Simulation summary

| Formula | Symmetry | Method | Result |
|---|---|---|---|
| AcIClF | No. 160 | r2SCAN+rVV10 shifted to the HSE06 gap | real part of the refractive index at 589 nm with the electric field perpendicular to c 1.94; refractive index along the c axis at 589 nm 1.96 |
| Sr₂NiIrO₆ | No. 14 | r2SCAN+U shifted to the HSE06 gap | index of refraction at 589 nm approximately perpendicular to the bc-plane 3.08; refractive index at 589 nm at 7° to the c axis 3.19; real part of the refractive index for E ∥ b at 589 nm 3.34 |
| Ce₂AcUS₈ | No. 47 | r2SCAN shifted to the HSE06 gap | refractive index n along [100] at λ = 589 nm 4.18; real part of the refractive index for E ∥ b at 589 nm 4.12; refractive index along the c axis at 589 nm 4.35 |
| RbKPb₂As₂ | No. 156 | r2SCAN+rVV10 shifted to the HSE06 gap | real part of the refractive index at 589 nm with the electric field perpendicular to c 4.26; refractive index along the c axis at 589 nm 3.13 |
| Cr₅O₁₂ | No. 60 | r2SCAN+U shifted to the HSE06 gap | refractive index n along [100] at λ = 589 nm 2.47; real part of the refractive index for E ∥ b at 589 nm 2.55; refractive index along the c axis at 589 nm 2.50 |
| AcCu₂GaS₄ | No. 23 | r2SCAN shifted to the HSE06 gap | refractive index n along [100] at λ = 589 nm 2.82; real part of the refractive index for E ∥ b at 589 nm 2.79; refractive index along the c axis at 589 nm 2.73 |
| RbPbCuF₆ | No. 74 | r2SCAN shifted to the HSE06 gap | refractive index n along [100] at λ = 589 nm 1.99; real part of the refractive index for E ∥ b at 589 nm 1.79; refractive index along the c axis at 589 nm 1.97 |
| Li₂MnSnCl₈ | No. 10 | r2SCAN+U+rVV10 shifted to the HSE06 gap | index of refraction at 41° to the a-axis for a wavelength of 589 nm 1.86; real part of the refractive index for E ∥ b at 589 nm 1.88; refractive index at 589 nm at 45° to the c axis 1.90 |
| CsAs₂S₄ | No. 2 | r2SCAN+rVV10 shifted to the HSE06 gap | refractive index at 589 nm for light polarized at 26° to b 2.37; index of refraction at 589 nm approximately perpendicular to the bc-plane 3.06; refractive index at 589 nm at 26° to the c axis 3.25 |
| CsSr₂Cl₅ | No. 71 | r2SCAN+rVV10 shifted to the HSE06 gap | refractive index n along [100] at λ = 589 nm 1.68; real part of the refractive index for E ∥ b at 589 nm 1.69; refractive index along the c axis at 589 nm 1.69 |
| Rb2TlMgF5 | Immm | r2SCAN shifted to the HSE06 gap | refractive index n along [100] at λ = 589 nm 1.60; real part of the refractive index for E ∥ b at 589 nm 1.59; refractive index along the c axis at 589 nm 1.60 |
| RbPb₂CeCl₈ | No. 10 | r2SCAN+U shifted to the HSE06 gap | refractive index at 589 nm at 36° to the c axis 1.71; index of refraction at 36° to the a-axis for a wavelength of 589 nm 1.75; real part of the refractive index for E ∥ b at 589 nm 1.77 |
| KLi₆IrO₆ | No. 166 | r2SCAN shifted to the HSE06 gap | real part of the refractive index at 589 nm with the electric field perpendicular to c 2.34; refractive index along the c axis at 589 nm 2.14 |
| C14H16Cl2PtS2 | P-1 | r2SCAN+rVV10 shifted to the HSE06 gap | index of refraction at 34° to the a-axis for a wavelength of 589 nm 1.78; refractive index at 589 nm for light polarized at 35° to b 1.91; refractive index at 589 nm at 55° to the c axis 2.01 |
| Li₂PbSiSe₃S | No. 8 | r2SCAN shifted to the HSE06 gap | refractive index at 589 nm at 60° to the c axis 2.79; index of refraction at 19° to the a-axis for a wavelength of 589 nm 2.95; real part of the refractive index for E ∥ b at 589 nm 3.08 |
| LiSb₂F₇ | No. 62 | r2SCAN+rVV10 shifted to the HSE06 gap | refractive index n along [100] at λ = 589 nm 1.69; real part of the refractive index for E ∥ b at 589 nm 1.73; refractive index along the c axis at 589 nm 1.63 |
| CoB₂S₄O₁₆ | No. 14 | r2SCAN+U shifted to the HSE06 gap | refractive index at 589 nm at 56° to the c axis 1.60; real part of the refractive index for E ∥ b at 589 nm 1.61; index of refraction at 27° to the a-axis for a wavelength of 589 nm 1.63 |
| K₃NaFe₂O₈ | No. 164 | r2SCAN+U shifted to the HSE06 gap | real part of the refractive index at 589 nm with the electric field perpendicular to c 1.98; refractive index along the c axis at 589 nm 2.06 |
| Cu₃P₈S₆Cl₃ | No. 62 | r2SCAN shifted to the HSE06 gap | refractive index n along [100] at λ = 589 nm 2.33; real part of the refractive index for E ∥ b at 589 nm 2.65; refractive index along the c axis at 589 nm 2.38 |
| BaCaRu₂O₈ | No. 148 | r2SCAN shifted to the HSE06 gap | real part of the refractive index at 589 nm with the electric field perpendicular to c 2.21; refractive index along the c axis at 589 nm 2.20 |
| C₁₀H₈N₆O₄Tl₂ | No. 14 | r2SCAN+rVV10 shifted to the HSE06 gap | index of refraction at 33° to the a-axis for a wavelength of 589 nm 1.71; refractive index at 589 nm at 21° to the c axis 2.01; real part of the refractive index for E ∥ b at 589 nm 2.04 |
| BeFe₂PaO₆ | No. 1 | r2SCAN+U shifted to the HSE06 gap | index of refraction at 30° to the a-axis for a wavelength of 589 nm 2.23; refractive index at 589 nm at 54° to the c axis 2.38; refractive index at 589 nm for light polarized at 29° to b 2.66 |
| Pr₃CBr₅ | No. 2 | r2SCAN+rVV10 shifted to the HSE06 gap | refractive index at 589 nm for light polarized at 3° to b 1.74; refractive index at 589 nm normal to the bc plane 2.75; refractive index at 589 nm at 22° to the c axis 3.51 |
| K2CaYbBi2 | P-4m2 | r2SCAN+rVV10 shifted to the HSE06 gap | real part of the refractive index at 589 nm with the electric field perpendicular to c 2.53; refractive index along the c axis at 589 nm 2.52 |